Simulation summary

According to r2SCAN+rVV10, an isolated NH3 molecule on free-standing 1L h-BN with an 16-atom pyrene-type pore whose 10 rim atoms are each bonded to one H (the relaxed defect's two sides differ, and one is called the upper, at the transition state for passing through) (remark: within the noise) has a harmonic wavenumber of the guest with the sheet held still (9th highest mode) of 97 cm-1, a harmonic wavenumber of the guest with the sheet held still (10th highest mode) of 56 cm-1 and a harmonic wavenumber of the guest with the sheet held still (11th highest mode, negative if imaginary) of -42 cm-1.
At the r2SCAN+rVV10 level, one Cl atom on free-standing monolayer H-phase MoS2 with the closest cross-face pair of S vacancies (at the transition state for passing through) (remark: bonds of the sheet break open) shows a harmonic wavenumber of the guest with the sheet held still (highest mode) of 484 cm-1 and a harmonic wavenumber of the guest with the sheet held still (2nd highest mode) of 403 cm-1.
At the r2SCAN+rVV10 level, Cl (one atom) on suspended graphene with a 21.8° tilt boundary of pentagons and heptagons (at the transition state for passing through) (remark: bonds of the sheet break open) shows a harmonic wavenumber of the guest with the sheet held still (highest mode) of 754 cm-1, a harmonic wavenumber of the guest with the sheet held still (2nd highest mode) of 524 cm-1 and a harmonic wavenumber of the guest with the sheet held still (3rd highest mode, negative if imaginary) of -247 cm-1.
At the r2SCAN+rVV10 level, a single H atom on free-standing single-layer 1H-MoS2 with a monovacancy in the upper S plane (at the transition state for passing through) shows a harmonic wavenumber of the guest with the sheet held still (highest mode) of 1566 cm-1, a harmonic wavenumber of the guest with the sheet held still (2nd highest mode) of 1103 cm-1 and a harmonic wavenumber of the guest with the sheet held still (3rd highest mode, negative if imaginary) of -604 cm-1.
According to r2SCAN+rVV10, one Br atom on free-standing graphene with a divacancy whose 4 rim atoms each carry one H (where it lands) (remark: within the noise) has a harmonic wavenumber of the guest with the sheet held still (2nd highest mode) of 68 cm-1 and a harmonic wavenumber of the guest with the sheet held still (3rd highest mode) of 65 cm-1.